Simulation summary

Q: What does LAK on r2SCAN geometries give for a Zn atom (bonded to 4 O; 3.68 Å from the defect) at an O vacancy (charge 0; the missing O was bonded to 3 In; nearest metals In at 1.6 Å, In at 2.0 Å, In at 2.3 Å, In at 3.6 Å and In at 3.6 Å) in amorphous In-Zn oxide (In:Zn = 2:1) (remark: such values missed their lab check; a learned potential made the glass; it may ionize in a larger cell)?
A: The ⁶⁷Zn NQCC (C_Q) is 25.1 MHz.

Task: estimate the PBE0-D3(BJ) result for the gas-phase reaction Ge(NHtBu)4 → Ge(NHtBu)3 + NHtBu.
Answer: r(Ge-N), leaving ligand, reactant geometry 1.836 Å, total Wiberg-Mayer bond index to the leaving ligand 0.84, relaxed force constant of the dissociating bond 307 N/m, q_Bader(leaving ligand) in the reactant -0.55 e and electronic dissociation energy with fragments kept at their geometries in the reactant 351 kJ/mol

Task: estimate the RPBE ΔSCF on r2SCAN+rVV10 geometries result for a surface Ru atom (bonded to H, 6 Al and 4 Ru, and to 2 C and Pt of the adsorbate; 0.5 Å above the adsorbate-free surface's top heavy atom) beside intact adsorbed Pt(MeCp)Me3 on clean (110)-oriented RuAl surface (adsorbate coverage of 1.00 per nm²) (remark: its lab check passed, but had no case like this; partly dissociated, with a bond stretched by over 18%; its calibration, in a metal, may not carry over; at best metastable, as a reacted form is lower).
Answer: EB(Ru 3d5/2) (EF = 0, calibrated to one experimental line) 279.38 eV

Task: estimate the transition-state theory on HSE06-D3(BJ)//r2SCAN+rVV10 result for the reaction O-H* + Hf(NMe2)4 → O-Hf(NMe2)3* + HNMe2 (Hf(NMe2)4 = tetrakis(dimethylamido)hafnium) at a full inhibitor layer of (dimethylamino)trimethylsilane (bound by SiMe3(NMe2) + H* → SiC3H9* + C2H7N; 2.7 per nm²), less one molecule per cell, on amorphous MoO₃, OH coverage 4.1 nm⁻² (native MoOx model) (1.46 nm² supercell, gas pressure 10 Pa) (remark: not checked against measurements; from a constrained structure, not a true saddle; its electronic state is in doubt; one patch of a glass that a learned potential made; the true top may be higher; with estimated vibrations).
Answer: log10(net TOF / s⁻¹) at 150 °C, without competing reactions 3.5, log10(net TOF / s⁻¹) at 250 °C, without competing reactions 2.2 and log10(net TOF / s⁻¹) at 350 °C, without competing reactions 1.3

Task: estimate the PBEsol on rescaled r2SCAN geometries result for an unsupported (110) film with a thickness of 1.12 nm, made of wolfram (Im3̄m) (5-atomic-layer-thick film).
Answer: DOS at EF 0.700 states/(eV atom)

Q: What does DFT (LDA) give for antipolar o-ZrO₂ (Pbca) with Ge substituted at 6.25% of the cation sites (εxx = εyy = -1% referred to the polar phase's (111) plane, this phase's own lowest-energy orientation, one SQS realization, Zr₃₀Ge₂O₆₄) (remark: not checked against measurements)?
A: The shortest pseudocubic lattice parameter is 4.967 Å, the second-longest pseudocubic lattice parameter is 5.003 Å and the pseudocubic long-axis length is 5.185 Å.

Task: estimate the rev-vdW-DF2 result for SiH₃ on O/Ru(0001) at an O precoverage of 5.9 atoms/nm² (slab cell with a surface area of 1.02 nm²) (remark: this method missed its lab check on clean surfaces).
Answer: formation energy relative to SiH₄(g) and H₂(g) -2.01 eV and adsorption energy difference from the bare surface (positive if weaker) 0.59 eV

Q: What does CCSD(T)//ωB97X-D3(BJ) give for the gas-phase dissociative ionization e⁻ + ZrMeCl2 → ZrCl2⁺ + CH3 + 2 e⁻ (remark: not checked against measurements)?
A: The reaction threshold energy from thermochemistry at 0 K is 10.42 eV.

Task: estimate the HSE06-D3(BJ)//r2SCAN+rVV10 result for the reaction Ge (second layer) + Si (top layer) → Ge (top layer) + Si (second layer) (direct exchange between the top two layers; the two bonded atoms swap places directly, with no adatom or vacancy to help) on hydrogen-passivated silicon (001) 2×1 surface at +3.0% strain parallel to the surface (in-plane supercell area 2.51 nm²) (remark: not checked against measurements).
Answer: barrier height 3.65 eV and reverse activation barrier Ea(rev) 3.53 eV

Q: What does rev-vdW-DF2 give for Ta(CH3C(CH2)(CH3)N) adsorbed on Si-terminated TaSi2(10-12) (remark: this method missed its lab check)?
A: The formation energy w.r.t. Ta(s) + CH₄(g) + NH₃(g) + H₂(g) is 2.10 eV.

Q: What does LAK with a full core hole on r2SCAN geometries give for an O atom (of a hydroxyl; neighbours Ga at 1.93 Å (which has 4 O), Ga at 1.95 Å (5 O); H at 0.978 Å; 0.98 Å from the defect) at interstitial H (charge +1; as a hydroxyl; nearest metals Ga at 2.4 Å, Ga at 2.5 Å, Zn at 2.7 Å, Ga at 3.0 Å and Ga at 3.1 Å) in InGaZnO₄ in the amorphous state (broadening width 1 eV, energies corrected to reproduce the experimental peak in ZnO) (remark: not checked against measurements; a learned potential made the glass)?
A: The peak absorption cross section at the oxygen K edge (1st peak out of 2) is 1.76 Mb and the cross section at the 2nd of 2 maxima in the O K-edge NEXAFS is 1.29 Mb.

Q: What does LAK on r2SCAN geometries give for an In atom (bonded to 5 O; to 6 O without the defect; 2.59 Å from the defect) at an O vacancy holding one H (charge -1; as H on metal; the missing O was bonded to 3 In and 1 Ga; nearest metals Ga at 1.3 Å, In at 1.7 Å, In at 2.6 Å, In at 2.6 Å and In at 3.7 Å) in amorphous In-Ga oxide (In:Ga = 3:1) (remark: such values missed their lab check, which had only other elements; a learned potential made the glass; metals trap two of the electrons, and in HSE06 such forms are almost never as stable as charge +1)?
A: The ¹¹⁵In quadrupolar coupling constant C_Q is -149 MHz.

Task: estimate the hybrid DFT (HSE06) result for V_O with added N near the a-Al₂O₃/a-InGaZnO₄ interface (z = 2.0 Å into amorphous Al₂O₃, with z = 0 at interface 2) (remark: one site in one model; this method missed its lab check).
Answer: Fermi contact coupling of 14N at the atom carrying the most spin, charge state 0 28.9 MHz

Q: What does rev-vdW-DF2 on r2SCAN+rVV10 geometries give for one Fe atom on a free-standing octahedral (1T) PtSe₂ monolayer missing one Se atom from its upper face (remark: not checked against measurements; an electronic state is unsure; from below, a trap on the path costs more to leave; assumes that the spin changes freely; leaving the opening costs more)?
A: The permeation barrier through the sheet from the upper side, relative to the adsorption site where the atom lands is 1.64 eV and the penetration barrier from below, relative to the landing site is 0.51 eV.

Task: estimate the RPBE//rev-vdW-DF2 result for the elementary step Al(C₂H₅)F₂* + * → Al(C₂H₅)F* + F* on Al₃Ti(110) with Al termination.
Answer: transition-state energy relative to the adsorbed reactant 0.51 eV and transition-state energy referenced to the vapour-phase reactant -0.63 eV

Q: What does optB88-vdW//rev-vdW-DF2 give for the OH adlayer on the Si-terminated C54 TiSi₂(111) surface (slab cell with a surface area of 1.36 nm²) (remark: not checked against measurements; the surface itself rearranges; lies above a mixture of thinner and denser layers in rev-vdW-DF2)?
A: The adlayer formation energy per adsorbate at 2.2/nm², with gaseous H₂O and H₂ as reference states is -1.05 eV and the adlayer formation energy per adsorbate at 4.4/nm², with gaseous H₂O and H₂ as reference states is -1.12 eV.

Task: estimate the DD-r2SCAN result for Hf on Al's site in alpha-Al2O3 (R-3c) (net spin 0 μB at charge -1 and 1 μB at charge -2) (remark: such values missed their lab check).
Answer: E(q = -1, Req of q = -2) − E(q = -1, Req of q = -1) 1.53 eV, Huang–Rhys factor on the q = -1 potential energy surface, starting from the q = -2 structure 30, effective phonon frequency ħΩ for charge state -1 in the -1/-2 configuration coordinate diagram 43 meV, E(q = -2, Req of q = -1) − E(q = -2, Req of q = -2) 1.18 eV, Huang–Rhys factor on the q = -2 potential energy surface, starting from the q = -1 structure 24 and effective phonon frequency ħΩ for charge state -2 in the -1/-2 configuration coordinate diagram 38 meV

Task: estimate the PBE0-D3(BJ)/SMD//B3LYP-D4 result for the aqueous cleavage of the Ge-N bond of Ge(OH)3-NHGeH3 (a cluster model of germanium oxynitride) by HF2⁻ (3 further explicit waters, etchant at 1 mol/L, associative path) (remark: this method missed its lab check).
Answer: G(product complex) − G(separated reactants) at 25 °C -19.8 kJ/mol

Task: estimate the r2SCAN+rVV10 result for wurtzite-type GaN with beryllium substituted on 16.7% and silicon on 16.7% of the cation sites (fully relaxed, single Ga₃₂Be₈Si₈N₄₈ SQS, single domain) (remark: this method missed its lab check).
Answer: d33 2.0 pm/V, d31 -0.9 pm/V, d15 -1.7 pm/V and d33,f (clamped film, along c) 1.54 pm/V

Q: What does DFT (r2SCAN) give for a Ga atom (with a share of the trapped electrons; neighbours O at 1.86, 1.91 and 1.92 Å; nearest metal Ga at 2.40 Å; 3.16 Å from the defect) at interstitial H (charge -1; as a hydroxyl; nearest metals Zn at 2.5 Å, Ga at 2.5 Å, Ga at 2.6 Å, Ga at 2.8 Å and Ga at 3.2 Å) in amorphous In-Ga-Zn oxide (In:Ga:Zn = 2:3:1) (remark: not checked against measurements; a learned potential made the glass; metals trap two of the electrons, and in HSE06 such forms are almost never as stable as charge +1; without the cell's charged background, about 0.2 eV higher per unit of positive charge; with the core hole its sign may differ)?
A: The Ga 1s XPS binding energy shift (initial-state approximation) referenced to the mean of all Ga sites in the defect-free film is -0.33 eV and the initial-state ΔBE(Ga 1s) vs. the same atom without the defect is -0.37 eV.

Task: estimate the ωB97M-V//r2SCAN+rVV10 with a CCSD(T) cluster correction result for the ligand transfer F* + Si(CH3)4 → CH3* + SiF(CH3)3, which hands CH3 to a top Si atom (originally bonded to 3 N and 1 F) on β-Si3N4(0001) with 6.0 F and 6.0 NH per nm² (1.50 nm² cell) (remark: not checked against measurements).
Answer: binding energy of the reactant on the surface before reaction (negative if bound) -0.40 eV, overall reaction energy, separated reactants to separated products 0.07 eV, energy of reaction from the isolated reactants to the adsorbed products, without desorption -0.54 eV and desorption energy of the volatile product 0.61 eV

Task: estimate the hybrid DFT (HSE06) result for B at the Mg position (BMg) in magnesia (Fm3̄m) (charge 0, spin 1/2, about C3v symmetry, nucleus: O with 5 Mg at 1.96 to 2.06 Å, 2.76 Å from the atom with the most spin, mean of 3 alike).
Answer: smallest-magnitude principal value of the ¹⁷O hyperfine tensor -37.1 MHz, ¹⁷O principal hyperfine coupling constant (middle by magnitude) -37.2 MHz, ¹⁷O A-tensor eigenvalue of largest magnitude -51.1 MHz and core spin-polarisation contribution to A_iso(¹⁷O) 2.95 MHz

Q: What does rev-vdW-DF2 give for the reaction MoCp(CO)2(NO)* → Mo(CO)2(NO)* + (Cp)* on Mo(111) (remark: this method puts whole depositions too far uphill)?
A: The reaction energy E_rxn, non-interacting separate adsorbates is -0.18 eV.

Task: estimate the DFT (r2SCAN) result for zirconium-doped Pca2_1 HfO₂ (25% of cation sites) with the dopants filling neighbouring cation planes perpendicular to the polar c axis successively (Hf₂₄Zr₈O₆₄ cell at zero stress, coherent polarization reversal along the Pbcm pathway, O ions moving across the cation planes) (remark: the same calculation in r2SCAN+rVV10 missed its lab check; real films switch at far lower fields).
Answer: intrinsic coercive field from the maximum slope of the switching path, forward 17.4 MV/cm and homogeneous-switching coercive field from the path's steepest slope, backward 17.4 MV/cm

Task: estimate the DFT (r2SCAN) result for an N vacancy in a stack of amorphous Al₂O₃ sandwiched between TaN(001) electrodes, with an excess of 4.8 O per nm² (N = 8.0×10¹³ cm⁻², inside the electrode at 4.4 Å from interface 1, first shell of 6 Ta) (remark: one site in one model; not checked against measurements).
Answer: formation energy at the Fermi energy of the electrode, using the N₂ molecule as the chemical potential reference 0.08 eV

Task: estimate the r2SCAN+rVV10 with HSE06 band edges result for a Mg interstitial defect (Mgᵢ) in 3R-molybdenum(IV) sulfide (R3m) (remark: a lower state may be missing; a further charge may be stable).
Answer: highest thermodynamically stable charge state 2 e and lowest stable defect charge state 0.00 e

Task: estimate the r2SCAN+rVV10 result for the reaction As-Se + H2O → As-OH + H-Se of one molecule with one As-Se bond in amorphous As2Se3 (at one 2.4 Å bond picked for a low transition state and for a low product, with the attacked As bonded to 3 Se, and the leaving Se to 2 As at an angle of 86° to the bond, before the molecule comes) (remark: a learned potential made the glass).
Answer: Bader charge on As at the site of attack 0.50 e and Bader charge on the leaving Se atom -0.36 e

Task: estimate the PBE0-D3(BJ)//ωB97X-D3(BJ) result for gaseous ZrMeCl3 (name: trichloro(methyl)zirconium) (remark: not checked against measurements).
Answer: vertical ionization energy 10.43 eV, adiabatic IE 9.52 eV, vertical electron affinity 0.67 eV, AEA 1.18 eV and anion vertical electron detachment energy (VEDE) 1.82 eV

Task: estimate the transition-state theory on r2SCAN+rVV10 result for the reaction N-H* + AlMe2(OiPr) → N-AlMe(OiPr)* + CH4 (first ligand exchange) on α-cristobalite SiO2(101) with 4.9 NH2 per nm² (1.63 nm² cell) (remark: this method missed its lab check on barriers; the surface is metastable, as it has a lower form).
Answer: log10 of the rate constant in s⁻¹ from the adsorbed state at 100 °C -4.4, log10 of the rate constant in s⁻¹ from the adsorbed state at 200 °C -0.9, log10 of the rate constant in s⁻¹ from the adsorbed state at 300 °C 1.3 and log10 of the rate constant in s⁻¹ from the adsorbed state at 400 °C 2.9

Task: estimate the r2SCAN+rVV10//rev-vdW-DF2 result for the (110) facet of RhAl, Al/Rh-terminated, with adsorbed N(CH₃)₂ (slab cell with a surface area of 1.01 nm²) (remark: not checked against measurements; at best metastable in rev-vdW-DF2; a forced packing, past saturation; may be far too high, as forms that rebuild the surface were set aside).
Answer: Ē_f per adsorbate (θ = 7.9 nm⁻², zero of energy: CH₄(g), NH₃(g), H₂(g)) 3.32 eV

Task: estimate the binary-encounter-Bethe (BEB) theory on Hartree-Fock orbitals with an ωB97M-V threshold result for gaseous InOBr (name: bromooxoindium) (remark: not checked against measurements).
Answer: total electron impact ionisation cross-section at 10 eV 0.133 Å², total electron impact ionisation cross-section at 12 eV 0.613 Å², total electron impact ionisation cross-section at 15 eV 1.94 Å², total electron impact ionisation cross-section at 20 eV 4.16 Å², total electron impact ionisation cross-section at 30 eV 6.76 Å² and total electron impact ionisation cross-section at 50 eV 9.05 Å²

Task: estimate the rev-vdW-DF2//r2SCAN+rVV10 result for the etch step CH3F(g) → CH3 (on 1 O) + F (on 2 Zn) (CH3F breaking its C-F bond) on pristine wurtzite ZnO(101̄0) (A_cell = 1.34 nm²) (remark: not checked against measurements).
Answer: energy barrier from the adsorbed reactants to the transition state 1.66 eV, ΔETS vs. isolated reactants 1.18 eV and backward barrier 2.55 eV